DFT results

Na2PtSe2 in Cmc21, no. 36, uniaxial strain ∥ [010]: -1.2% / LDA / energy relative to the unstrained cell: 0.440 meV/atom / uniaxial stress, positive in tension: -0.564 GPa
Ba2GaTe4 in P21/m, no. 11 / GGA-PBEsol / formation energy: -1.14 eV per atom
ordered Ga0.4Al0.6P in C2, no. 5 / r²SCAN / volume: 20.4 Å³ per atom
AlB2-type B2Nb / rev-vdW-DF2 / density of states within about 0.2 eV of the Fermi level: 0.349 states/eV per atom / mean Fermi velocity: 8.174 10⁵ m/s
Be2Se3Zn in Cc, no. 9 / r²SCAN / volume: 18.9 Å³ per atom
CaCu2SiS4 in I-42m, on the lattice of SrCu2SiS4 / LDA / calculated band gap: 1.28 eV
HfSiC2 in P63mc, at 2.5 GPa / GGA-PBEsol / lowest optical phonon at the zone centre (negative if imaginary): 42.12 cm⁻¹
BIn4P4Sb in R3m, no. 160, 3 GPa / GGA-PBEsol (remark: doubtful) / density of states within about 0.2 eV of the Fermi level: 0.129 states/eV per atom
Ba2GeSe4 in P21/m, no. 11 / r²SCAN / lowest optical phonon at the zone centre (negative if imaginary): 25.11 cm⁻¹
Mg3Rh4Zr in R-3m, no. 166 / PET-MAD-S 1.6 (machine-learned potential) / formation energy: -0.72 eV per atom
ZrMnAu4 in C2/m / r²SCAN / mean distance from the Zr site to its 10 nearest neighbours: 2.894 Å
In2AlGaTe4 in I-42m / PET-MAD-S 1.6 (machine-learned potential) (remark: without LO-TO splitting) / highest zone-center phonon: 323 cm⁻¹